According to r²SCAN, LaAu₆In (Pmm2, orthorhombic) has an ε″ (interband, 3 eV) of 8.2 and an ε″ (interband, 5 eV) of 6.5.
According to r²SCAN, WRhPt (I4mm, tetragonal) has a formation energy per atom of -0.2 eV atom⁻¹.